Calculated properties

| Crystal | Space group | Case | Functional | Remark | Result |
|---|---|---|---|---|---|
| the gas-phase dissociative ionization e⁻ + CF3CH2OH → CF3CH2⁺ (rearranged) + OH + 2 e⁻ | - | parent molecule: 2,2,2-trifluoroethanol | B2GP-PLYP-D3(BJ)//ωB97X-D3(BJ) | this method's mean absolute error is over its lab check's limit | thermochemical threshold at 0 K 12.91 eV |
| isolated Ru adatom at the B-type step of Ru(0001), triangular microfacet, with every third step-edge site occupied by Ti | - | - | transition-state theory on PBEsol | the same calculation in r2SCAN+rVV10 missed its lab check on barriers; the adatom is metastable, as it's lower once it enters or rearranges the surface; functionals disagree on its spin; the added element's arrangement is assumed; the prefactor is assumed, and may be tenfold off | Γ$_{ex}$ per path for step descent at 25 °C 1.7e+09 s⁻¹; Γ$_{ex}$ per path for step descent at 100 °C 7.9e+09 s⁻¹; Γ$_{ex}$ per path for step descent at 250 °C 4.6e+10 s⁻¹; Γ$_{ex}$ per path for step descent at 400 °C 1.2e+11 s⁻¹ |
| pair of neutral H and Mn atoms in vacuum | - | ΔE = E$_{pair}$ − ΣE_atom, lowest electronic state identified | scalar-relativistic PBE0 | not checked against measurements | interaction potential at an internuclear distance of 0.6 Å 35.56 eV; interaction potential at an internuclear distance of 0.7 Å 20.57 eV; interaction potential at an internuclear distance of 0.8 Å 12.01 eV; interaction potential at an internuclear distance of 0.9 Å 6.769 eV; interaction potential at an internuclear distance of 1 Å 3.455 eV; interaction potential at an internuclear distance of 1.1 Å 1.345 eV |
| IGZO | P2/m, no. 10 | O$_{i}$-Mg$_{Zn}$ associate, Ga/Zn row ordering, q = +2, point group C1 | HSE06 at r2SCAN's lattice | - | length of the defect's shortest O-O bond 1.418 angstrom; mean separation of the defect's magnesium atom from 3 neighbouring oxygen atoms 1.939 angstrom |
| sapphire (aluminum oxide) | - | point defect Cu$_{i}$, charge +3, spin 1, about S6 symmetry, nucleus: Cu with 6 O at 1.92 Å, part of the defect and with the most spin | PBEsol on HSE06 geometries | not checked against measurements | ⁶³Cu quadrupole coupling constant C$_Q$ -0.97 MHz |
| supported Ti cluster of 6 atoms on α-SiO$_2$(101) (cristobalite) with 4.9 single SiOH/nm² | - | most favorable adsorption geometry found, cluster unreacted with the surface | rev-vdW-DF2 | the same calculation in r2SCAN+rVV10 missed its lab check; may include a change of the surface itself; rests on an intact structure that is metastable against reacting with the surface | energy gain per atom on clustering of isolated adatoms (positive if clustering is favorable) 2.20 eV; energy per atom above the bulk-metal reference 1.95 eV; E$_b$/n relative to isolated gas-phase atoms (positive = bound) 3.43 eV; fragmentation energy, N → 4 + 2 atoms, both fragments adsorbed 2.39 eV; fragmentation energy, N → 3 + 3 atoms, both fragments adsorbed 3.51 eV |
| an isolated pair of neutral Ne and Y atoms | - | lowest electronic state found, head-on collision, by centre-of-mass energy | scalar-relativistic MP2 | not checked against measurements | minimum approach distance at an energy of 3000 eV 0.3032 angstrom |
| ruthenium aluminide | Pm$\bar{3}$m, no. 221 | vacancy-mediated migration of cobalt, substitutional on the Al site, paired with V_Al | optB86b-vdW on r2SCAN geometries | not checked against measurements; an upper bound; activation energies built on it missed their lab check | migration barrier in all three dimensions 2.94 eV; highest saddle-point energy for solute jumps, relative to the most stable solute–vacancy pair 1.48 eV |
| β-Si$_3$N$_4$(0001) surface with OH and NH densities of 6.0 and 6.0 nm⁻², respectively | - | MoO2Br2 adsorbed, surface cell area 1.50 nm² | transition-state theory on HSE06-D3(BJ)//r2SCAN+rVV10 | not checked against measurements; the slab has a lower form | E$_a$(molecular desorption, 250 °C) in the Arrhenius rate law 0.83 eV; log10(k$_{des}$/s⁻¹) for molecular desorption at 150 °C 8.0; log10(k$_{des}$/s⁻¹) for molecular desorption at 250 °C 10.0; log10(k$_{des}$/s⁻¹) for molecular desorption at 350 °C 11.2; log10(k$_{des}$/s⁻¹) for molecular desorption at 450 °C 12.2 |
| gas-phase dissociative ionization e⁻ + TaCl4(SMe) → TaCl4⁺ + SMe + 2 e⁻ | - | - | PBE0-D3(BJ)//ωB97X-D3(BJ) | not checked against measurements | thermochemical threshold at 0 K 9.87 eV |
| TiSi2 | Fddd | N trapped at a vacancy of Ti, N next to 2 Si | PBEsol on rescaled r2SCAN geometries | not checked against measurements | E$_b$ of interstitial N to the vacancy (no ZPE, E$_b$ > 0 for attraction) 0.60 eV; E$_b$(N–vacancy) for interstitial N (positive = bound, incl. r²SCAN ZPE) 0.62 eV |
| am-In$_2$O$_3$ | - | In atom (bonded to 5 O at 2.02 to 2.47 Å), non-defective cell, melt-quench realization 2 | r2SCAN with semicore states | such values missed their lab check, which had only other elements; a learned potential made the glass | ¹¹⁵In NMR quadrupolar coupling parameter C_Q -419 MHz |
| perovskite SrTiO3 with 1 Sc for Ti and 1 Ta for Ti in 8 formula units | - | lowest arrangement found, stress-free, space group Cm, pseudocubic axes a ≤ b ≤ c, single domain at 0 K and fixed strain | LDA | the same calculation in r2SCAN+rVV10 missed its lab check; functionals give different space groups; the cell is polar, so this may be a frozen ferroelectric's response; omits the quantum motion that keeps real SrTiO3 non-polar | relative permittivity ε$_r$ in the b direction from the D–E chord between ±1 MV/cm 149; change in b-axis polarization from 0 to 1 MV/cm, for the stiffer sign of the field 12.50 μC/cm2; b-axis energy storage density (ESD) at 1 MV/cm in the stiffer sense 4.61 J/cm³; b-axis polarization induced by a 1 MV/cm field of the softer polarity 13.78 μC/cm2; energy storage density at 1 MV/cm along b, in the softer direction 4.77 J/cm³ |
| bare W(110) vs. amorphous Si$_3$N$_4$, NH$_2$ and NH densities 4.3 and 4.3 nm⁻² | - | initial uptake of Hf(NO3)4 after the inhibitor (dimethylamino)trimethylsilane (100 Pa; a layer with a one-molecule gap in each cell wherever it stays), 10 Pa precursor partial pressure | transition-state theory on r2SCAN+rVV10 (no better than guessing on published processes) | this method missed its lab check on sticking probabilities; first steps on ideal surfaces, not a film's selectivity; one patch of a glass that a learned potential made; the slab has a lower form; this approach missed its lab check on selectivity; uptake on Si3N4 may be too high; uptake on W(110) may be too high | log10 of the uptake rate ratio of W(110) to Si$_3$N$_4$ at 150 °C 0.0; log10 of the uptake rate ratio of W(110) to Si$_3$N$_4$ at 250 °C 0.7; log10 of the uptake rate ratio of W(110) to Si$_3$N$_4$ at 350 °C 1.7 |
| interstitial H near the interface of pseudomorphic Si on Si0.75Ge0.25(001) | - | 1.3 Å on the Si side of interface 1, coordinated by 2 Si at charge +1 and by 1 Si at charge -1 | HISS | one site in one model; shallow levels aren't counted | stable charge state at the VBM of Si$_{0.75}$Ge$_{0.25}$ 1 e; thermodynamically stable charge state at E$_F$ = E$_{CBM}$ in Si$_{0.75}$Ge$_{0.25}$ -1 e |
| 180° ferroelectric domain wall lying in the (21$\bar{3}$0) plane of wurtzite ZnS | - | stepped IDB* (a kink each 2½ cells), propagating through movement of those kinks, under -2% c-plane biaxial strain | PBEsol | not checked against measurements | E$_{DW}$ 208.7 mJ/m²; domain-wall sideways-motion barrier per unit area (entire wall advancing one step) 105.9 mJ/m²; change in polarization across the domain wall 136.3 μC/cm2 |
| gas-phase dissociative electron attachment e⁻ + SnH2(iPr) → SnH(iPr)⁻ + H | - | - | CCSD(T)//ωB97X-D3(BJ) | not checked against measurements | thermochemical threshold at 0 K 0.94 eV |
| the reaction Zn(C2H5)2* + MoO2F2* → Zn(C2H5)2F* + MoO2F* on Mo(110) | - | - | optB88-vdW//rev-vdW-DF2 | this method puts whole depositions too far uphill; a bond is so stretched that an adsorbate may be little more than its pieces | reaction energy with each species adsorbed separately -0.02 eV |
| SiClI* → SiCl* + I* on the Si-terminated (10$\bar{1}$1) surface of hexagonal MoSi$_2$ | - | - | r2SCAN+rVV10//rev-vdW-DF2 | not checked against measurements; the surface itself rearranges | reaction energy with each species adsorbed separately -0.67 eV |
| monoclinic hafnia | P2$_1$/c, no. 14 | point defect Zr$_{Hf}$, charge -1, spin 1/2, about C1 symmetry, nucleus: Hf with 7 O at 2.05 to 2.25 Å, 3.57 Å from the atom with the most spin | HSE06 | hardly checked against measurements for such a metal; the orbital term is left out, and may be large; the isotropic part lacks core polarization | isotropic hyperfine coupling constant of ¹⁷⁷Hf 7.50 MHz; dipolar ¹⁷⁷Hf hyperfine coupling constant T (A∥ = a$_{iso}$ + 2T) 0.29 MHz |
| β-gallium(III) oxide | - | O$_{i}$-O$_{i}$ associate, charge +2, on the O site with 3 Ga at 1.84 to 1.94 Å, atom: O with 2 O at 1.42 to 1.44 Å and 1 Ga at 2.15 Å, part of the defect | HSE06 ΔSCF on r2SCAN geometries | such values missed their lab check | O 1s core-level binding energy shift relative to the average over O sites in the perfect crystal 5.95 eV |
| a-TiO$_2$ with a surface OH coverage of 4.1 per nm² | - | tricarbonyl(trimethylenemethane)ruthenium adsorbed on a full inhibitor layer of (dimethylamino)trimethylsilane (bound by SiMe3(NMe2) + H* → SiC3H9* + C2H7N; 3.4 per nm²), less one molecule per cell,, at a gas pressure of 10 Pa, in a 1.46 nm² simulation cell | transition-state theory on HSE06-D3(BJ)//r2SCAN+rVV10 | not checked against measurements; one patch of a glass that a learned potential made; with estimated vibrations | log10 of the equilibrium fractional coverage by the intact molecule at 250 °C, ignoring reactions -8.0 |
| PtAl | P2$_1$3, no. 198 | free-standing [100] NW (diameter 0.55 nm), 8-atom Al$_4$Pt$_4$ repeat unit | r²SCAN | - | fraction of bulk bonds broken in the ideal cut (bond cutoff 3.12 Å) 48 %; fraction of atoms with CN < CN_bulk in the ideal bulk-truncated structure 100 % |
| H-covered Si(001)-2×1 with unrebonded SB steps | - | reaction GeH4(g) + H* → GeH3* + H2(g) (exchange with a surface group; the molecule's Ge atom gives one of its own H atoms to the leaving group, and takes the surface's) at a surface Si atom at a step's edge, 4.73 nm² cell | ωB97M-V//r2SCAN+rVV10 | not checked against measurements | E$_{ads}$ before reaction (negative = bound) -0.28 eV; reaction energy after desorption of the gaseous product, relative to the separated reactants -0.13 eV; pre-desorption reaction energy, from separated reactants to adsorbed products -0.17 eV; E$_{des}$ (product) 0.04 eV |